Computed values

fluorinated monoclinic HfO2(-111) surface at a F coverage of 18.3 nm⁻², reaction Hf(OH)3* + F* → Hf vacancy + HfF(OH)3(g) at a top Hf atom (originally bonded to 6 F; already out on the surface, 6.3 Å from its lattice site), on a reconstructed surface, cell area 1.31 nm² | r²SCAN+rVV10 (remark: not checked against measurements; includes a rearrangement of the surface; the surface has many rebuilt forms, and lower ones may exist; the surface is metastable, as it has a lower form) | energy required for desorption of the etch product 3.76 eV
H3PO4-assisted hydrolysis of the Si-O bond of Si(C2H5)(OH)2-OSiH3 in water (cluster model of a low-k film or silane monolayer), 1 M etchant, 3 more waters treated explicitly, associative channel | r²SCAN-D4/SMD//B3LYP-D4 (remark: this method missed its lab check) | ΔG_PC relative to isolated reactants (T = 25 °C) 29.6 kJ/mol
Rh [#225], random distribution of Zr on the Rh sublattice, 12.0 defects per 100 lattice sites | LDA on PBEsol geometries | g(E_F), electronic density of states per atom at the Fermi level 1.1 states/(eV atom)
alpha-CaF2, interstitial silicon atom, at the global minimum of its migration energy profile | HSE06 (remark: a rival form or path lies close; not checked against measurements) | relaxation volume in charge state 0 33.8 Å³
amorphous HfF4, ligand transfer F* + In(CH3)3 → CH3* + InF(CH3)2, which hands CH3 to a top Hf atom (originally bonded to 6 F), 1.39 nm² cell | r²SCAN+rVV10 (remark: this method missed its lab check on barriers; no saddle was found; one site of one small amorphous model; the barrier from the intact adsorbed state is unknown) | reaction barrier with respect to the path's starting point 0.00 eV | overall activation barrier including product desorption (maximum energy increase from any state to a subsequent one) 2.37 eV
amorphous In-Ga-Zn oxide (In:Ga:Zn = 1:4:1), Ga atom (bonded to 4 O; 1.93 Å from the defect) at an O vacancy (charge +2; the missing O was bonded to 1 In, 2 Ga and 1 Zn; nearest metals Ga at 1.9 Å, Zn at 2.2 Å, In at 2.3 Å, Ga at 2.4 Å and Ga at 3.5 Å) | LAK on r²SCAN geometries (remark: such values missed their lab check; a learned potential made the glass; includes a lasting rearrangement of the glass) | nuclear quadrupole coupling constant C_Q of ⁷¹Ga -16.4 MHz
Os [#194], Cr replacing Os at the I_2 fault, (0001) plane, | r²SCAN (remark: not checked against measurements; the guest's magnetic state differs between sites) | E_seg at the site nearest the fault plane, negative for binding -0.105 eV
ZnS (wurtzite), Mg content 4.17% of cation sites, σ = 0, Zn46Mg2S48 SQS (one configuration), homogeneous P reversal, wurtzite → h-BN-like → inverted wurtzite | r²SCAN (remark: the same calculation in r2SCAN+rVV10 missed its lab check; real films switch at far lower fields) | forward-switching intrinsic E_c, from the steepest gradient of the energy–polarization path 30.7 MV/cm | backward-switching intrinsic E_c, from the steepest gradient of the energy–polarization path 30.7 MV/cm
gas-phase protolytic ligand exchange between WBr5 and CH3CH(CH3)OH forming W(CH3CH(CH3)O)Br4 and HBr | PW6B95-D3(BJ)//ωB97X-D3(BJ) (remark: the same calculation in ωB97M-V missed its lab check on activation energies; strong spin-orbit coupling is left out) | activation enthalpy at 298 K relative to the separated reactants on the doublet surface -11.6 kJ/mol
freestanding (11-20)-oriented α-Al2O3 (corundum structure, R-3c) film 6 cation layers thick, planes indexed in a 4.8 Å × 4.8 Å × 13.0 Å cell, 3 O → 2 N exchanges at a coverage of 1 per 36 Å² cell on each face | r²SCAN+rVV10 (remark: not checked against measurements) | surface stress f_xx (x along the 5.12 Å cell edge, tensile > 0) 0.27 N/m | tension-positive surface stress at right angles to the cell's 5.12 Å side 6.09 N/m | magnitude of the surface shear stress along the 5.12 Å cell edge 1.33 N/m
a-In2O3, In atom (bonded to 5 O at 2.08 to 2.21 Å), quenched, defect-free, sample ID 6 | HSE06 on r²SCAN geometries (remark: such values missed their lab check, which had only other elements; a learned potential made the glass; the sign means little, as η is near 1) | QCC C_Q for In-115 -112 MHz
gas-phase ligand exchange Cu(acac)2 + SiH2I2 → Cu(acac)I + SiH2IOC(CH3)(CHC(CH3)(O)), acac: acetylacetonate | ωB97X-D3(BJ) | transition-state entropy at 298 K and 1 bar (relative to the separated reactants, doublet path) -191.3 J/(mol K) | zero-point contribution to the transition-state enthalpy (relative to the separated reactants, doublet path) 3.7 kJ/mol
W(CO)6/monolayer WSe2, freestanding, adsorbed without dissociation, 0.66/nm² | r²SCAN+rVV10 (remark: not checked against measurements) | adsorption energy E_ads (negative = exothermic) -0.37 eV
amorphous In-Ga oxide (In:Ga = 2:1), O atom (bonded to 4 In; 3.40 Å from the defect) at an O vacancy holding one H (charge -1; as H on metal; the missing O was bonded to 4 In; nearest metals In at 2.1 Å, In at 2.2 Å, In at 2.3 Å, In at 2.4 Å and Ga at 2.7 Å) | r²SCAN (remark: not checked against measurements; a learned potential made the glass; it may ionize in a larger cell; metals trap two of the electrons, and in HSE06 such forms are almost never as stable as charge +1; without the cell's charged background, about 0.2 eV higher per unit of positive charge; with the core hole its sign may differ) | initial-state ΔBE(O 1s) vs. the O mean in the defect-free film 0.04 eV | initial-state O 1s core-level shift (CLS) from the same atom's binding energy in the pristine structure -0.01 eV
Sr-substituted Pbca Hf0.5Zr0.5O2 (antipolar orthorhombic), Sr/(all cations) = 3.12%, compensating O vacancy site fraction = 1.56%, in-plane lattice fixed to the polar phase's (111) plane at -3% biaxial strain, most stable orientation of this phase, one Zr16Hf15SrO63 special quasirandom structure | HSE06 on r²SCAN+rVV10 geometries (remark: not checked against measurements) | shift of the highest occupied level from its position in the polar Pca2_1 film, using anion alignment -0.11 eV | E_CBM − E_CBM(polar Pca21 film), aligned at the anions 0.30 eV
borosilicate glass with a 4:15 molar ratio of boron to silicon (model composition Si30B8O72), reaction B-O + HCl → B-Cl + H-O of one molecule with one B-O bond, one bond selected for low E_product, r = 1.37 Å, θ(B–O–B) = 130°, nearest neighbors of attacked B: 3 O, of leaving O: 2 B | transition-state theory on r²SCAN+rVV10 (remark: not checked against measurements; the glass is a bond-switching model; may be several orders of magnitude too high; no tunnelling or back reaction) | base-10 logarithm of the unimolecular rate constant in s⁻¹ for reaction of the pre-reactive complex at 25 °C -4.5 | log₁₀ of the pseudo-first-order rate constant per bond in s⁻¹, in equilibrium with gas at 1 bar and 25 °C -4.5
fluorite CoSi2 Σ9 (221)[1-10] symmetric tilt grain boundary with Cu replacing Co, segregant areal density 0.79 nm^-2 | PBEsol + Landauer transport (remark: the same calculation in r2SCAN missed its lab check on pure metals' clean boundaries; may not be converged) | added area-specific resistance vs. the undoped boundary 0.050 fΩ m² | RA 1.94 fΩ m² | mean electron reflection probability 61.5 % | Landauer–Büttiker conductance per unit area 0.3162 ×10¹⁵ S/m²
one Li atom on free-standing pristine monolayer 1H-WSe2, at 6% biaxial tension | r²SCAN+rVV10 (remark: this method missed its lab check) | E_sheet + E_free atom − E_sheet+atom at the most stable site 2.10 eV | energy of the transition state for crossing the sheet, with the free atom as zero 0.10 eV | energy at the most stable site relative to bulk Li -0.48 eV | transition-state energy for passing through the sheet, relative to bulk Li 1.72 eV
amorphous InGaZnO_x (In/Ga/Zn molar ratio 1/1/4), O atom (bonded to 2 Ga and 1 Zn; 1.82 Å from the defect) at interstitial H (charge -1; as a hydroxyl; nearest metals Ga at 2.4 Å, Ga at 2.6 Å, Ga at 2.6 Å, Zn at 2.7 Å and Zn at 2.8 Å) | r²SCAN (remark: such values missed their lab check; a learned potential made the glass; it may ionize in a larger cell; metals trap two of the electrons, and in HSE06 such forms are almost never as stable as charge +1; includes a lasting rearrangement of the glass) | ¹⁷O QCC (C_Q) 4.63 MHz | quadrupolar asymmetry parameter η_Q 0.32
NTa [#225], free-standing [111] NW (diameter 0.65 nm), wire stoichiometry Ta12N12, 24 atoms in the 1D unit cell, temperature 300 K, axial current flow | r²SCAN (remark: not checked against measurements; partly reconstructed from the ideal cut; magnetic here, unlike the bulk, perhaps spuriously; functionals differ widely on its moments; another spin state competes) | ballistic conductance at -0.2 eV relative to the Fermi level 0.489 G₀ | ballistic conductance at -0.1 eV relative to the Fermi level 0.0967 G₀ | ballistic conductance at +0.1 eV relative to the Fermi level 0.184 G₀ | ballistic conductance at +0.2 eV relative to the Fermi level 0.725 G₀
Mo(CO)6 adsorbed on α-cristobalite SiO2(101) with 4.9 F per nm², coverage 0.61 per nm², intact | r²SCAN+rVV10 (remark: not checked against measurements) | adsorption energy E_ads (negative = exothermic) -0.53 eV
β-N4Si3, complex of magnesium replacing silicon and an interstitial oxygen atom, charge -1, spin 1/2, about Cs symmetry, nucleus: N with 1 O at 1.34 Å, 2 Si at 1.79 Å and 1 Mg at 2.22 Å, 1.34 Å from the atom with the most spin | r²SCAN on HSE06 geometries | ¹⁴N quadrupole coupling constant e²qQ/h 4.41 MHz | spin-up minus spin-down electron count in the atom's Voronoi cell 0.257 electrons
Ag3Sn (001) [#59], D0a structure, axes b < c < a, 15.6 Å slab, relaxed in the 1×1 cell, cut between atomic planes 1.75 Å apart, with Ag and Sn outermost on both sides, for the outermost Sn atom | r²SCAN | outward displacement from the ideal bulk position 0.08 Å | displacement parallel to the surface from the ideal bulk site 0.00 Å | Bader effective charge Q 0.21 e | minimum Sn-Ag distance 2.958 Å
initially bare In0.5Ga0.5As(110), after adsorbing 1.4 Cl per nm², removal of one surface atom as In(g), 1.46 nm² cell | r²SCAN+rVV10 (remark: not checked against measurements; a rebuilt layer, which a real surface needn't reach; an upper bound; the alloy is an ordered stand-in) | removal energy at the easiest site found, with any ligands taken from the surface 4.69 eV